Computed values

r²SCAN+rVV10 shifted to the HSE06 gap run on Na3InSb2 (#14) finished: refractive index along the c axis at 589 nm = 3.62, n (E ∥ b, λ = 589 nm) = 3.82, n(589 nm) for E ⊥ bc = 3.90
r2SCAN run on Ti4Rh5Cu (#123) (remark: elastically unstable) finished: C11 = 221 GPa, C12 = 249 GPa, C13 = 145 GPa, C33 = 329 GPa, C44 = 67.8 GPa, C66 = 89.8 GPa